the reaction CH3C(C)NH2* → CH3C(C)NH* + H* on Pt(111)
functional: harmonic transition-state theory on optB88-vdW//rev-vdW-DF2
remark: the same calculation in rev-vdW-DF2 missed its lab check on barriers
log10 k_fwd (s⁻¹) at 200 °C: 3.7
log10 k_fwd (s⁻¹) at 300 °C: 5.4
log10 k_fwd (s⁻¹) at 400 °C: 6.6
log10 of the reverse reaction rate per site in s⁻¹ at unit coverages and 300 °C: 10.0

RuCl2(CO)3* → RuCl(CO)3* + Cl* on Ru(0001) already carrying 9.8 × 10¹⁴ H adatoms/cm², 1.02 nm² surface supercell
functional: harmonic transition-state theory on optB88-vdW//rev-vdW-DF2
remark: the same calculation in rev-vdW-DF2 missed its lab check on clean surfaces' barriers; may be too fast, as any rise to the separated fragments isn't counted
log10 k_fwd (s⁻¹) at 200 °C: 11.6
log10 k_fwd (s⁻¹) at 300 °C: 11.8
log10 k_fwd (s⁻¹) at 400 °C: 11.9
log10 of the reactive sticking probability at 300 °C, assuming no blocking by the layer: 0.0

reaction MoH2Cp2* → MoHCp2* + H* on Mo(321) precovered with 10.8 O per nm², 1.67 nm² surface supercell
functional: harmonic transition-state theory on rev-vdW-DF2
remark: this method missed its lab check on clean surfaces' barriers; an adsorbate's ring lies on the surface, and has nearly left its metal; an adsorbed state may be short-lived; it may split as it lands; no saddle, as the path falls straight to the products; may be too fast, as any rise to the separated fragments isn't counted
log10 k_fwd (s⁻¹) at 200 °C: 12.9
log10 k_fwd (s⁻¹) at 300 °C: 12.9
log10 k_fwd (s⁻¹) at 400 °C: 12.9

the reaction Si3H8* → SiH3SiH2* + SiH3* on Ru/Si-terminated CsCl-type RuSi(110) precovered with 2.1 tmm per nm², 0.97 nm² cell, tmm: trimethylenemethane
functional: harmonic transition-state theory on r2SCAN+rVV10//rev-vdW-DF2
remark: the same calculation in rev-vdW-DF2 missed its lab check on clean surfaces' barriers; an adsorbate has partly split; it may split as it lands; the barrier may be far too high, as the path may not begin at the reactant's lowest pose; the layer rearranges into a higher form than its reference, and a lower one may exist
log10 k_fwd (s⁻¹) at 200 °C: -9.7
log10 k_fwd (s⁻¹) at 300 °C: -5.5
log10 k_fwd (s⁻¹) at 400 °C: -2.6

reaction Zr(cyclo[CCHCHCHCH])CpCl2* → ZrCpCl2* + cyclo[CCHCHCHCH]* on Al-terminated D023-ZrAl3(110)
functional: harmonic transition-state theory on rev-vdW-DF2
remark: this method missed its lab check on barriers
log10 k_fwd (s⁻¹) at 200 °C: 8.8
log10 k_fwd (s⁻¹) at 300 °C: 9.5
log10 k_fwd (s⁻¹) at 400 °C: 10.0
log10 of the reverse reaction rate per site in s⁻¹ at unit coverages and 300 °C: 8.4

dissociation of C2H5* into CH3CH* and H* on the Si-terminated HfSi(210) surface (lattice parameters b < c < a)
functional: harmonic transition-state theory on optB88-vdW//rev-vdW-DF2
remark: the same calculation in rev-vdW-DF2 missed its lab check on barriers
log10 k_fwd (s⁻¹) at 200 °C: 5.6
log10 k_fwd (s⁻¹) at 300 °C: 6.8
log10 k_fwd (s⁻¹) at 400 °C: 7.7
log10 of the reverse reaction rate per site in s⁻¹ at unit coverages and 300 °C: 3.6

dissociation of Ti(cyclo[CCHCHCHCHCH])(C6H6)* into Ti(C6H6)* and cyclo[CCHCHCHCHCH]* on Si/Ti-terminated Ti5Si3(0001)
functional: harmonic transition-state theory on r2SCAN+rVV10//rev-vdW-DF2
remark: the same calculation in rev-vdW-DF2 missed its lab check on barriers; run without spin, with rev-vdW-DF2's change with spin added; the program warned about an electronic state; a much lower path may exist
log10 k_fwd (s⁻¹) at 200 °C: -4.5
log10 k_fwd (s⁻¹) at 300 °C: -1.5
log10 k_fwd (s⁻¹) at 400 °C: 0.7
log10 of the reverse reaction rate per site in s⁻¹ at unit coverages and 300 °C: 1.2

cleavage of SiCl4* into SiCl3* + Cl* on a NiSi2(111) slab terminated by Si and pre-covered by 1.7 PF3 per nm², 1.15 nm² surface supercell
functional: harmonic transition-state theory on RPBE//rev-vdW-DF2
remark: only an estimate, as no saddle converged; may be too fast, as any rise to the separated fragments isn't counted; the reactant is unbound in this method, so this means little
log10 k_fwd (s⁻¹) at 200 °C: 2.9
log10 k_fwd (s⁻¹) at 300 °C: 4.5
log10 k_fwd (s⁻¹) at 400 °C: 5.7

conversion of adsorbed CHCHCCHCHCHCC and adsorbed oxygen into adsorbed CHCHCCCHCHCC and adsorbed OH on Rh(100)
functional: harmonic transition-state theory on optB88-vdW//rev-vdW-DF2
remark: the same calculation in rev-vdW-DF2 missed its lab check on barriers
base-10 logarithm of the per-site forward rate constant in s⁻¹ at 200 °C and unit coverages: -0.7
base-10 logarithm of the per-site forward rate constant in s⁻¹ at 300 °C and unit coverages: 1.7
base-10 logarithm of the per-site forward rate constant in s⁻¹ at 400 °C and unit coverages: 3.4
log10 of the reverse reaction rate per site in s⁻¹ at unit coverages and 300 °C: 2.6

the reaction Ir(CH2CHCH2)3* → Ir(CH2CHCH2)2* + CH2CHCH2* on Ir(111) precovered with 1.9 CH2CHCH2 per nm², 1.61 nm² cell
functional: harmonic transition-state theory on r2SCAN+rVV10//rev-vdW-DF2
remark: the same calculation in rev-vdW-DF2 missed its lab check on clean surfaces' barriers; may be too fast, as any rise to the separated fragments isn't counted
log10 k_fwd (s⁻¹) at 200 °C: 6.3
log10 k_fwd (s⁻¹) at 300 °C: 7.6
log10 k_fwd (s⁻¹) at 400 °C: 8.5

reaction Ni(tmeda)Cl2* → NiCl2* + tmeda* on Ni/Si-terminated NiSi(111) precovered with 2.6 Si per nm², 1.54 nm² cell, tmeda: tetramethylethylenediamine
functional: harmonic transition-state theory on rev-vdW-DF2
remark: this method missed its lab check on clean surfaces' barriers; an adsorbed state may be short-lived; the saddle has no imaginary mode on a rigid slab; the surface itself rearranges; DFT didn't follow the whole path; may be too fast, as any rise to the separated fragments isn't counted; further bonds break past the saddle
log10 k_fwd (s⁻¹) at 200 °C: 6.2
log10 k_fwd (s⁻¹) at 300 °C: 7.4
log10 k_fwd (s⁻¹) at 400 °C: 8.3

loss of the CH3CH(CH2)NCHCHNCH(CH3)CH3 ligand from Ni(CH3CH(CH2)NCHCHNCH(CH3)CH3)* to give Ni* + CH3CH(CH2)NCHCHNCH(CH3)CH3* on the Al termination of NiAl(100)
functional: harmonic transition-state theory on rev-vdW-DF2
remark: this method missed its lab check on barriers
log10 k_fwd (s⁻¹) at 200 °C: 2.1
log10 k_fwd (s⁻¹) at 300 °C: 4.0
log10 k_fwd (s⁻¹) at 400 °C: 5.3
log10 of the reverse reaction rate per site in s⁻¹ at unit coverages and 300 °C: 2.0

Hf(NH3)Br3*-to-Hf(HBr)(NH2)Br2* step over the Hf/N-terminated HfN(100) facet
functional: harmonic transition-state theory on RPBE//rev-vdW-DF2
log10 k_fwd (s⁻¹) at 200 °C: -2.9
log10 k_fwd (s⁻¹) at 300 °C: -0.2
log10 k_fwd (s⁻¹) at 400 °C: 1.8

reaction Co(acac)* → Co(CH3C(O)CC(CH3)O)* + H* on Co/Si-terminated CoSi2(110), acac: acetylacetonate
functional: harmonic transition-state theory on r2SCAN+rVV10//rev-vdW-DF2
remark: the same calculation in rev-vdW-DF2 missed its lab check on barriers; the surface itself rearranges; DFT didn't follow the whole path
log10 k_fwd (s⁻¹) at 200 °C: 5.8
log10 k_fwd (s⁻¹) at 300 °C: 7.1
log10 k_fwd (s⁻¹) at 400 °C: 8.0
log10 of the reverse reaction rate per site in s⁻¹ at unit coverages and 300 °C: 4.9

the reaction MoOI4* → MoI4* + O* on Si-terminated Mo5Si3(110)
functional: harmonic transition-state theory on r2SCAN+rVV10//rev-vdW-DF2
remark: the same calculation in rev-vdW-DF2 missed its lab check on barriers; the barrier may be far too high, as the path may not begin at the reactant's lowest pose
log10 k_fwd (s⁻¹) at 200 °C: 6.2
log10 k_fwd (s⁻¹) at 300 °C: 7.4
log10 k_fwd (s⁻¹) at 400 °C: 8.2
log10 of the reverse reaction rate per site in s⁻¹ at unit coverages and 300 °C: 4.6
log10 of the reactive sticking probability at 300 °C: 0.0

cleavage of SiH2Cl2* into SiHCl2* + H* on a TaSi2(10-12) slab terminated by Si and pre-covered by 3.9 N(CH3)2 per nm², 1.53 nm² surface supercell
functional: harmonic transition-state theory on rev-vdW-DF2
remark: this method missed its lab check on clean surfaces' barriers; an adsorbed state may be short-lived; it may split as it lands; the layer rearranges into a higher form than its reference, and a lower one may exist; getting through the layer probably has a higher barrier
log10 k_fwd (s⁻¹) at 200 °C: 9.8
log10 k_fwd (s⁻¹) at 300 °C: 10.0
log10 k_fwd (s⁻¹) at 400 °C: 10.2

formation of IrF5* and F* from IrF6* on the Al/Ir-terminated IrAl(110) slab with CH3 preadsorbed at a surface density of 6.8 nm⁻², 1.02 nm² surface supercell
functional: harmonic transition-state theory on rev-vdW-DF2
remark: this method missed its lab check on clean surfaces' barriers; an adsorbed state may be short-lived; the saddle has no imaginary mode on a rigid slab; may be too fast, as any rise to the separated fragments isn't counted
log10 k_fwd (s⁻¹) at 200 °C: 12.6
log10 k_fwd (s⁻¹) at 300 °C: 12.7
log10 k_fwd (s⁻¹) at 400 °C: 12.7

dissociation of adsorbed AlH(CH3)2 into adsorbed AlH(CH3) and CH3 on the (101) surface of θ-CuAl2, Al/Cu-terminated
functional: harmonic transition-state theory on optB88-vdW//rev-vdW-DF2
remark: the same calculation in rev-vdW-DF2 missed its lab check on barriers; it probably has a faster way to split
log10 k_fwd (s⁻¹) at 200 °C: 8.8
log10 k_fwd (s⁻¹) at 300 °C: 9.4
log10 k_fwd (s⁻¹) at 400 °C: 9.8
log10 of the reverse reaction rate per site in s⁻¹ at unit coverages and 300 °C: 9.2
log10 of the reactive sticking probability at 300 °C: 0.0

elementary step CH3N(C)CHCH(O)N(CH3)CH3* + * → CH3N(C)CHCH(O)N(CH2)CH3* + H* on Co(0001)
functional: harmonic transition-state theory on rev-vdW-DF2
remark: this method missed its lab check on barriers
log10 k_fwd (s⁻¹) at 200 °C: 4.2
log10 k_fwd (s⁻¹) at 300 °C: 5.8
log10 k_fwd (s⁻¹) at 400 °C: 6.9
log10 of the reverse reaction rate per site in s⁻¹ at unit coverages and 300 °C: 4.7

reaction W(CH3)* → W* + CH3* on Si-terminated tetragonal WSi2(112) precovered with 4.8 CH per nm², 1.24 nm² surface supercell
functional: harmonic transition-state theory on r2SCAN+rVV10//rev-vdW-DF2
remark: the same calculation in rev-vdW-DF2 missed its lab check on clean surfaces' barriers; the surface itself rearranges; only an estimate, as no saddle converged
log10 k_fwd (s⁻¹) at 200 °C: -5.2
log10 k_fwd (s⁻¹) at 300 °C: -2.2
log10 k_fwd (s⁻¹) at 400 °C: -0.2

the reaction AlH(CH3)2* → AlH(CH3)* + CH3* on Al/Sc-terminated Al3Sc(111) precovered with 5.2 I per nm², 1.16 nm² cell
functional: harmonic transition-state theory on RPBE//rev-vdW-DF2
remark: an adsorbed state may be short-lived; only an estimate, as no saddle converged
log10 k_fwd (s⁻¹) at 200 °C: 0.4
log10 k_fwd (s⁻¹) at 300 °C: 2.4
log10 k_fwd (s⁻¹) at 400 °C: 3.8

cleavage of MoI4* into MoI3* + I* on a Mo3Si(110) slab terminated by Si and pre-covered by 7.4 CH3 per nm², 1.35 nm² surface supercell
functional: harmonic transition-state theory on optB88-vdW//rev-vdW-DF2
remark: the same calculation in rev-vdW-DF2 missed its lab check on clean surfaces' barriers; the layer has a lower arrangement that the search missed; the layer rearranges into a higher form than its reference, and a lower one may exist; only an estimate, as no saddle converged; may be too fast, as any rise to the separated fragments isn't counted
log10 k_fwd (s⁻¹) at 200 °C: 4.4
log10 k_fwd (s⁻¹) at 300 °C: 5.7
log10 k_fwd (s⁻¹) at 400 °C: 6.7

SiH4* + Cl* → SiH3* + HCl* step on C54-structured TiSi2(131) with Si/Ti termination, Miller indices referred to axes a < b < c
functional: harmonic transition-state theory on rev-vdW-DF2
remark: this method missed its lab check on barriers; the path's real top is probably higher; probably too high; only an estimate, as no saddle converged; a reactant or product has no intact minimum
base-10 logarithm of the per-site forward rate constant in s⁻¹ at 200 °C and unit coverages: -5.4
base-10 logarithm of the per-site forward rate constant in s⁻¹ at 300 °C and unit coverages: -1.9
base-10 logarithm of the per-site forward rate constant in s⁻¹ at 400 °C and unit coverages: 0.6

the reaction cyclo[CH2CH2CHCHCH]* → CpH* + H* on Al-terminated Ni2Al3(10-11)
functional: harmonic transition-state theory on RPBE//rev-vdW-DF2
log10 k_fwd (s⁻¹) at 200 °C: 2.0
log10 k_fwd (s⁻¹) at 300 °C: 3.9
log10 k_fwd (s⁻¹) at 400 °C: 5.4
log10 of the reverse reaction rate per site in s⁻¹ at unit coverages and 300 °C: 3.0